Computed values

MgVSiO5 (P1); r2SCAN+U; electrons per atom (filled shells, V 3d): 2.9; band centre from the valence band top (filled shells, V 3d): -3.60 eV; electrons per atom (filled shells, Si 3p): 0.9; band centre from the valence band top (filled shells, Si 3p): -5.52 eV; electrons per atom (filled shells, O 2p): 5.1; band centre from the valence band top (filled shells, O 2p): -3.93 eV
Ir2AuSn4 intermetallic (R-3m); r2SCAN meta-GGA; states at Fermi level with spin-orbit coupling: 0.37 per eV per atom